DFT results

[r2SCAN+rVV10] tetragonal AuBr (001) covered by rhombohedral Al4C3 (0001): work of separation (WoS) = 0.29 J/m², shortest film–substrate distance = 3.27 Å, interface dipole = -0.04 eV
[r2SCAN+rVV10] orthorhombic Pd7Se4 (100) covered by orthorhombic ZrSi2 (010): work of separation (WoS) = 3.31 J/m², shortest film–substrate distance = 2.30 Å, work function of the film minus that of the substrate = -0.92 eV
[HSE06 + SOC] Zn0.625Mg0.375S0.5625Se0.4375–GaAs heterointerface (substrate: GaAs(110)): valence band step from the second layer to the first layer = -1.612 eV, theoretical bandgap of the first layer = 3.044 eV, theoretical bandgap of the second layer = 1.304 eV
[DFT-r2SCAN] Se in place of Ge at the interface of TiGe2(010) on Ge(001), 1.24×10¹⁴ per cm² (remark: the contact is strongly strained; an idealized interface; this method failed its lab check): E(Ge site, TiGe2 atomic layer 3) − E(main interface site) = 0.41 eV, E_rel (Ge site, TiGe2 interior, main interface site = 0) = 0.88 eV
[r2SCAN+rVV10 with HSE06 band edges] cubic Ag (100) contact on cubic OsSi (100) (remark: this method failed a lab check: a barrier's change between two metals on one substrate): n-type Schottky barrier = 0.71 eV, p-type Schottky barrier = 0.08 eV
[DFT-r2SCAN] W_Ti substitutional impurity at the interface between TiC(111) and 4H-SiC(0001), sheet concentration of 3.05×10¹⁴ atoms/cm² (remark: an idealized interface; this method failed its lab check on Si and Ge): impurity segregation energy (interface minus bulk TiC) = -0.17 eV, ΔφBn, doped minus clean interface = -0.05 eV
[r2SCAN+rVV10] BiBrTe/TiNBr heterobilayer: Eb = 10.59 meV Å⁻², interlayer spacing = 3.628 Å, interface dipole = 0.013 eV
[r2SCAN+rVV10 with HSE06 band edges] tetragonal TiSb2 (110) contact on hexagonal InN (11-20) (remark: this method failed a lab check: a barrier's change between two metals on one substrate): n-type Schottky barrier = -0.87 eV, p-type Schottky barrier = 1.55 eV
[DFT-r2SCAN] Si→Te substitution at the TiSi(001)/Si(111) junction interface, sheet concentration of 0.49×10¹⁴ atoms/cm² (remark: an idealized interface; this method failed its lab check): ΔφBn, doped minus clean interface = -0.05 eV
[r2SCAN+rVV10 with HSE06 band edges] I-42d ZnCN2(110) on P-4m2 AlInP2(100) [zincblende (110)]: valence band step from the substrate to the film = -1.30 eV, conduction band step from the substrate to the film = 1.43 eV
[r2SCAN+rVV10] monoclinic HfSe3 (001) covered by tetragonal Hf5Te4 (100): shortest film–substrate distance = 2.64 Å, interface dipole = -1.67 eV
[r2SCAN+rVV10] cubic PrPt2 (111) covered by hexagonal Tc (0001): work of separation (WoS) = 3.32 J/m², shortest film–substrate distance = 2.69 Å, work function of the film minus that of the substrate = 0.76 eV